Computed values

Fr2CrSe2 (space group Ibam); PBEsol; lattice constant a 7.452 Å; b-axis length 14.57 Å; c-axis lattice parameter 6.698 Å
orthorhombic YWC2 (space group Pnma), C-site Si (next to 2 W), sublattice concentration 1/16; r2SCAN; lattice constant a 5.750 Å; b-axis length 3.417 Å; c-axis lattice parameter 10.89 Å; mean dopant-site bond length (CN = 2) 2.338 Å; lattice volume change on a per-atom basis 2.742 %
hexagonal Hf5Si3 (space group P6_3/mcm), Si-site Ga, sublattice concentration 1/12; r2SCAN; lattice constant a 7.870 Å; c-axis lattice parameter 5.493 Å; mean dopant-site bond length (CN = 11) 2.903 Å; lattice volume change on a per-atom basis 0.465 %
triclinic Ta3Si (space group P1); r2SCAN; lattice constant a 5.117 Å; b-axis length 7.690 Å; c-axis lattice parameter 7.690 Å
hexagonal KLaO2 (space group P6_3/mmc); r2SCAN; lattice constant a 3.706 Å; c-axis lattice parameter 12.55 Å
tetragonal Pt3Al (space group I4/mcm), Al-site Ta, sublattice concentration 1/8; r2SCAN; lattice constant a 5.508 Å; c-axis lattice parameter 7.832 Å; mean dopant-site bond length (CN = 12) 2.762 Å; lattice volume change on a per-atom basis 0.659 %
monoclinic Bi2Se3O10 (space group C2/c), Se-site Ge (4-fold site), sublattice concentration 1/6; PBEsol; lattice constant a 16.06 Å; b-axis length 7.269 Å; c-axis lattice parameter 8.154 Å; mean dopant-site bond length (CN = 4) 1.768 Å; lattice volume change on a per-atom basis -0.848 %
tetragonal HfIrGa5 (space group P4/mmm), Ga-site Ge (12-fold site), with 5% germanium; r2SCAN; lattice constant a 4.240 Å; c-axis lattice parameter 6.585 Å; mean dopant-site bond length (CN = 12) 2.921 Å; lattice volume change on a per-atom basis 0.346 %
Hg2ZnSe3 (space group P3m1); r2SCAN; lattice constant a 4.235 Å; c-axis lattice parameter 10.49 Å; density 7.167 g/cm^3; mean NN distance 2.561 Å; separation of the closest pair of atoms 2.444 Å
L12 Pt3In (space group Pm-3m), Au substituting for Pt, 1 in 24; r2SCAN; lattice constant a 4.021 Å; mean dopant-site bond length (CN = 12) 2.860 Å; lattice volume change on a per-atom basis 0.467 %
rhombohedral Ta3WO6 (space group R3), Ta-site Hf (site 3 of 3), sublattice concentration 1/12; r2SCAN (remark: doubtful: the cells may differ in a second way, such as a distortion that only some of them made, so their differences needn't come from the stated change); lattice constant a 4.886 Å; c-axis lattice parameter 16.57 Å; lattice volume change on a per-atom basis 1.496 %
rhombohedral Pt2PdNi5 (space group R3m), Ni-site Co (site 4 of 5), with 5% cobalt; PBEsol; lattice constant a 2.633 Å; c-axis lattice parameter 49.54 Å; mean dopant-site bond length (CN = 12) 2.569 Å; lattice volume change on a per-atom basis 0.059 %
HfZrSnS6, Sn-site Ti in a sheet, sublattice concentration 1/4; r2SCAN; lattice constant a 6.338 Å; distance between the outermost atomic planes 2.909 Å; mean dopant-site bond length (CN = 6) 2.460 Å; relative change in area per atom -1.117 %
monoclinic Ga6NPAs4 (space group Cm); r2SCAN; lattice constant a 16.64 Å; b-axis length 3.860 Å; c-axis lattice parameter 7.736 Å
Cd3Zn2S5 (space group C2); r2SCAN; lattice constant a 12.60 Å; b-axis length 5.690 Å; c-axis lattice parameter 8.919 Å; conventional unit-cell parameter β 134.4 °
monoclinic Y6RhZn (space group C2/m), Zn-site Al, sublattice concentration 1/4; r2SCAN; lattice constant a 6.969 Å; b-axis length 6.969 Å; c-axis lattice parameter 9.763 Å; mean dopant-site bond length (CN = 8) 3.039 Å; lattice volume change on a per-atom basis 0.376 %
orthorhombic Sr3Zn2Sn2 (space group Immm); r2SCAN; lattice constant a 4.600 Å; b-axis length 4.880 Å; c-axis lattice parameter 19.32 Å; density 4.831 g/cm^3; mean NN distance 2.938 Å; separation of the closest pair of atoms 2.469 Å
IrPt, (001) film, about 8 Å thick; PBEsol; lattice constant a 3.869 Å; b-axis length 3.869 Å; mean NN distance 2.664 Å; distance between the outermost atomic planes 5.804 Å
rhombohedral In3Ga4P7 (space group R3m), Ga-site Ge (site 4 of 4), sublattice concentration 1/12; r2SCAN; lattice constant a 4.009 Å; c-axis lattice parameter 68.54 Å; lattice volume change on a per-atom basis 0.657 %
tetragonal ZrIrGa5 (space group P4/mmm); r2SCAN; lattice constant a 4.228 Å; c-axis lattice parameter 6.677 Å
Heusler NbRu2Al, Nb-site Li, sublattice concentration 1/8; r2SCAN; lattice constant a 6.129 Å; mean dopant-site bond length (CN = 8) 2.661 Å; lattice volume change on a per-atom basis -1.222 %
MgHg4Te5 (space group Cm), Bi substituting for Te (site 5 of 5), 1 in 15; r2SCAN; lattice constant a 15.43 Å; b-axis length 4.625 Å; c-axis lattice parameter 11.34 Å; mean dopant-site bond length (CN = 4) 2.825 Å; lattice volume change on a per-atom basis 0.272 %
wurtzite-stannite copper zinc tin sulfide, S-site O (site 3 of 3), sublattice concentration 1/16; r2SCAN; lattice constant a 7.531 Å; b-axis length 6.630 Å; c-axis lattice parameter 6.257 Å; lattice volume change on a per-atom basis -1.519 %
rhombohedral Sn2BiSb3Te8 (space group R3m), Sb-site Si (site 1 of 3), with 8.33% silicon; r2SCAN+rVV10; lattice constant a 4.330 Å; c-axis lattice parameter 84.07 Å; mean dopant-site bond length (CN = 6) 2.971 Å; lattice volume change on a per-atom basis -1.296 %